Calculated properties

Task: estimate the anisotropic Eliashberg theory in PBEsol result for NbCd3 (#221).
Answer: superconducting temperature by anisotropic Eliashberg theory 0.0 K

Task: estimate the anisotropic Eliashberg theory in PBEsol result for PdPt3 (P63/mmc).
Answer: superconducting temperature by anisotropic Eliashberg theory 2.3 K

Q: What does anisotropic Eliashberg theory in PBEsol give for LiMg3 (#225)?
A: The superconducting temperature by anisotropic Eliashberg theory is 0.0 K.

Q: What does anisotropic Eliashberg theory in PBEsol give for Pd2ZnSb (Fm-3m)?
A: The superconducting temperature by anisotropic Eliashberg theory is 2.3 K.